DFT results

zinc hafnium tin oxide (Zn2HfSnO6) in R3, rhombohedral | r2SCAN+rVV10 (remark: doubtful: it includes the strain energy of another functional's geometry) | enthalpy of formation: -2.42 eV/atom
ordered Ta0.5Nb0.5N in P-6m2, hexagonal | DFT-PBE | enthalpy of formation: -1.16 eV/atom
ordered Hf0.5Zr1.5WN3 in P-3m1, trigonal | DFT-PBEsol | enthalpy of formation: -1.14 eV/atom
CaS2 in I4/mmm | DFT-PBE | enthalpy of formation: -1.24 eV/atom